formula & case & theory & remark & strain-induced energy change ΔE from the zero-stress state [meV per formula unit] & average in-plane normal stress (positive in tension) [GPa] \\
\hline
RP Ba$_4$Zr$_3$O$_{10}$ & (001) film at 0% biaxial strain, space group Cmce & PBEsol & not checked against measurements; its symmetry isn't settled & 0.2 & 0.0 \\
perovskite LaLuO3 & (111) film at 0% biaxial strain, space group Pnma & r2SCAN+rVV10 & not checked against measurements & 10.0 & -1.4 \\